GGA-PBEsol predicts that the (10-10) face of Ta5NbN6 (space group P-62m, No. 189) (9.0 Å film) has a surface energy γ of 3.54 J/m2.
PET-OMat-S (machine-learned potential) gives the (10-11) face of α-MoB2 (4.1 Å film) a surface energy γ of 1.40 J/m2.
GGA-PBEsol gives the (100) surface of YNi2B2C (space group I4/mmm) (7.0 Å film) a surface energy γ of 2.45 J/m2.
DFT-LDA predicts that the (110) surface of RuCoAl2 (space group P4/mmm) (6.2 Å film) (remark: doubtful: it includes the strain energy of another functional's geometry) has a surface energy γ of 2.59 J/m2.
GGA-PBE predicts that the (11-20) face of ordered InP0.5As0.5 (space group R3m, No. 160) (6.4 Å film) has a surface energy γ of 0.54 J/m2.
GGA-PBEsol gives the (10-10) face of ordered Hf0.5Ti0.5N (space group P-3m1, No. 164) (5.3 Å film) a surface energy γ of 1.79 J/m2.
MS2 predicts that the (100) face of TeSe (space group C2, No. 5) (5.6 Å film) (remark: doubtful: it includes the strain energy of another functional's geometry) has a surface energy γ of 0.35 J/m2.
MACE-MPA-0 (machine-learned potential) gives the (010) face of Ga2Al2P3As (space group Cm, No. 8) (7.8 Å film) a surface energy γ of 0.66 J/m2.
SevenNet-0 (machine-learned potential) gives the (110) face of β-HgS (space group F-43m, No. 216) (12.5 Å film) a surface energy γ of 0.12 J/m2.
GGA-PBEsol predicts that the (11-20) surface of MnSiSb2 (space group P3m1) (6.0 Å film) has a surface energy γ of 0.41 J/m2.
r2SCAN meta-GGA gives the (100) surface of LaRu2As2 (space group I4/mmm) (4.2 Å film) a surface energy γ of 1.32 J/m2.
GGA-PBE gives the (100) face of ordered PdGe0.5Si0.5 (space group Pmn21, No. 31) (6.9 Å film) a surface energy γ of 1.15 J/m2.
GGA-PBE gives the (10-10) face of NiAs-type MoN (7.5 Å film) (remark: doubtful: it includes the strain energy of another functional's geometry) a surface energy γ of 1.48 J/m2.
GGA-PBEsol gives the (001) face of orthorhombic YCrO3 (10.4 Å film) (remark: not the ground state) a surface energy γ of 1.65 J/m2.
GGA-PBEsol gives the (100) face of NbIrSi (space group Pnma, No. 62) (12.8 Å film) a surface energy γ of 3.35 J/m2.
rigid-ion Morse (force field) predicts that the (0001) face of Gd2O3 (space group R-3c, No. 167) (5.0 Å film) has a surface energy γ of 1.22 J/m2.